Computed values

HSE06 predicts that a Ga-site vacancy near the interface of Al2O3 on GaAs(001) terminated by Ga (0.1 Å deep in GaAs, measured from interface 1 (upper cation-terminated (001) face of GaAs against Al2O3), 2 As + 3 O neighbours) (remark: one site in one model; a metastable level; includes a wider rearrangement of the stack; not converged with the cell's size; this method missed its lab check; includes rebonding) has an ET,vert(0→-1) − EV(GaAs) of 0.82 eV, an E_relax after vertical transition (0 → -1) of 0.81 eV and a mass-weighted structural difference between the equilibrium geometries in charge states 0 and -1 of 31.2 amu^½ Å. HSE06 predicts that an As vacancy near the interface of pseudomorphic Al0.25Ga0.75As on GaAs(001) (0.7 Å into the GaAs from interface 1, at a site bonded to 4 Ga) (remark: one site in one model; one charge is only metastable; this method missed its lab check) has an ET,vert(+2→+1) − EV(GaAs) of 0.40 eV, an E_relax after vertical transition (+2 → +1) of 0.64 eV and a mass-weighted structural difference between the equilibrium geometries in charge states +2 and +1 of 11.5 amu^½ Å.